HSE06 on r²SCAN geometries run on underdense amorphous InGaZnO4 of density 5.24 g/cm³, O atom (neighbours Zn at 1.98 Å (which has 4 O), In at 2.09 Å (4 O), In at 2.10 Å (5 O); 3.52 Å from the defect) at an O vacancy holding one H (charge 0; as H on metal; the missing O was bonded to 1 In, 1 Ga and 1 Zn; nearest metals Zn at 1.9 Å, In at 2.3 Å, Ga at 3.2 Å, In at 3.7 Å and In at 3.8 Å) (remark: not checked against measurements; a learned potential made the glass; it may ionize in a larger cell; this form is never the stable one in HSE06) finished: A_iso(¹⁷O) = -104 MHz, smallest-magnitude principal value of the ¹⁷O hyperfine tensor = -101 MHz, intermediate-magnitude principal value of the ¹⁷O hyperfine tensor = -102 MHz, ¹⁷O hyperfine coupling Azz (largest-magnitude principal value) = -110 MHz